r²SCAN gives an O atom (bonded to 1 Ga and 3 Zn; 2.58 Å from the defect) at interstitial H (charge -1; as H on metal; nearest metals Zn at 1.8 Å, In at 2.0 Å, In at 2.4 Å, Ga at 2.7 Å and Ga at 2.7 Å) in amorphous InGaZnO4 (cooled at 3 K/ps) (remark: not checked against measurements; a learned potential made the glass; usually not the lowest form at this charge; without the cell's charged background, about 0.2 eV higher per unit of positive charge; with the core hole its sign may differ) an initial-state ΔBE(O 1s) vs. the O mean in the defect-free film of 0.21 eV and a ΔEB(O 1s, initial state) with respect to the same site in the defect-free cell of -0.21 eV.